Calculated properties

When the (11-20) surface of NiAs-type AlAs (P63/mmc) (3.7 Å film) is calculated with GGA-PBE (remark: doubtful), the work function φ is 5.64 eV.
We ran PBEsol+D3(BJ) on an atomically thin sheet of SnGeBi4Se8 (Cm, monoclinic) (2 layers) (remark: doubtful) and found that its work function φ is 5.38 eV.
When a (11-20)-oriented NbZrN2 surface (P-6m2, hexagonal) (6.1 Å film) is calculated with GGA-PBEsol, the work function φ is 3.81 eV.
We ran GGA-PBEsol on a (101) film of BaMn2P2 (about 7 Å thick, with Sb for the outermost P) and found that its work function φ is 4.30 eV.
We ran optB88-vdW on a (100)-oriented Co4Pt2Ni surface (C2/m, monoclinic) (12.7 Å film) and found that its work function φ is 4.88 eV.
We ran r²SCAN on the (100) surface of WMoN2 (Imm2) (7.2 Å film) and found that its work function φ is 4.49 eV.
When the (010) surface of ZrMoIr2Si2 (Pmc21) (21.7 Å film) is calculated with GGA-PBEsol, the work function φ is 3.90 eV.
We ran LDA on the (010) surface of orthorhombic NiGe (Pnma) (3.4 Å film) and found that its work function φ is 5.07 eV.
When a (100) slab of silica (SiO2) (about 8 Å thick, with Se for the outermost O) is calculated with r²SCAN (remark: doubtful), the work function φ is 3.45 eV.
When a (001)-oriented FeB-type titanium monosilicide surface (Pnma, orthorhombic) (7.5 Å film) is calculated with GGA-PBE, the work function φ is 4.07 eV.
We ran AM05 on a (110)-oriented HfPdAl surface (F-43m, cubic) (6.5 Å film) and found that its work function φ is 3.50 eV.
When a (11-20) slab of ThHg2 (about 7 Å thick, with In for the outermost Hg) is calculated with r²SCAN+SOC, the work function φ is 4.02 eV.